monoclinic Zn23PdO24 (zinc palladium oxide) (C2/m) by r2SCAN => magnetization M 0.00 Bohr magnetons per atom
Na2BiCu4O8 (Ibam) by r2SCANh => magnetization M 0.07 Bohr magnetons per atom
cubic Mg27PtSe26 (magnesium platinum selenide) (F-43m) by HSEsol => magnetization M 0.00 Bohr magnetons per atom
hexagonal Hf-Ti-Os-Bi compound Hf3Ti3OsBi2 (P-62m) by r2SCAN => magnetization M 0.00 Bohr magnetons per atom
cubic ordered AlSb0.75As0.25 (P-43m) by r2SCAN+rVV10 => magnetization M 0.00 Bohr magnetons per atom
rhombohedral Ru-Be compound Ru3Be (R-3m) by r2SCAN => magnetization M 0.00 Bohr magnetons per atom
cubic Co-Ni compound Co12Ni17 (I-43m) by r2SCAN => magnetization M 1.18 Bohr magnetons per atom
hexagonal tantalum carbide (TaC) (P63/mmc) by r2SCAN => magnetization M 0.00 Bohr magnetons per atom
RbAg2NbS4 (I222) by r2SCAN => magnetization M 0.00 Bohr magnetons per atom
hexagonal LiCo6Ge6 (lithium cobalt germanide) (P6/mmm) by r2SCAN => magnetization M 0.00 Bohr magnetons per atom
rhombohedral FeCrO3 (iron chromium oxide) (R32) by r2SCAN+U => magnetization M 0.00 Bohr magnetons per atom
tetragonal Sc-Zr-Rh-Ag compound ScZrRhAg (P4/nmm) by r2SCAN => magnetization M 0.00 Bohr magnetons per atom